{"formula": "Sn(C2H3O2)(OH)5²⁻ (aq)", "case": "octahedral, singlet, ligand bound by 1 carboxyl O; ligand, in any protonation state: acetate", "xc": "B3LYP-D4/C-PCM with no outer waters", "Sn–O(carboxyl) bond length [Å]": 2.221, "minimum Sn–OH bond distance [Å]": 2.057, "maximum Sn–OH bond distance [Å]": 2.086}
{"formula": "F/α-cristobalite SiO2(101) at a coverage of 4.9 nm⁻²", "case": "etch step (*O)SiF3 + HF(g) + H2O(g) → *OH + H2O(g) + SiF4(g) (HF breaking the last Si-O back bond, with H2O as the proton's relay; once the site has reacted with 2 HF), cell area 1.63 nm²", "xc": "r2SCAN+rVV10", "remark": "the saddle covers only a later part of the step", "Si-F distance at the transition state (a bond that the reaction forms) [Å]": 1.70, "O-H distance at the transition state (a bond that the reaction forms, shorter of two) [Å]": 0.98, "O-H distance at the transition state (a bond that the reaction forms, longer of two) [Å]": 1.53, "scissile F–H bond length in the transition structure [Å]": 2.59, "scissile O–H bond length in the transition structure [Å]": 1.04, "scissile Si–O bond length in the transition structure [Å]": 1.76}
{"formula": "(0001) surface of β-Si3N4 with NH2 and NH coverages of 6.0 and 6.0 nm⁻²", "case": "N atom (in C4H14N3Zr; bonded to 2 C and Zr; one of 2 alike) of the adsorbed product of the step N-Zr(NMe2)3* + NH3 → N-Zr(NH2)(NMe2)2* + HNMe2 (earlier: Zr(NMe2)4 binds at N-H and loses NMe2 as HNMe2), surface coverage 0.67 nm⁻²", "xc": "PBEsol ΔSCF on r2SCAN+rVV10 geometries", "remark": "not checked against measurements; the product may have lower forms", "N 1s XPS chemical shift referenced to nitrogen bonded to 2 C and Zr in gaseous tetrakis(dimethylamido)zirconium(IV) [eV]": -1.66}
{"formula": "gas-phase reaction PtBr → Pt + Br", "xc": "ωB97M-V//PBE0-D3(BJ)", "remark": "not checked against measurements; spin-orbit coupling is treated only roughly; a ground state's spin is unsure; the program warned about an electronic state", "DH_298 (bond dissociation enthalpy) [kJ mol⁻¹]": 248.9, "G(products) − G(reactants) at 298 K and 1 bar [kJ mol⁻¹]": 220, "G(products) − G(reactants) at 500 K and 1 bar [kJ mol⁻¹]": 199, "G(products) − G(reactants) at 700 K and 1 bar [kJ mol⁻¹]": 179}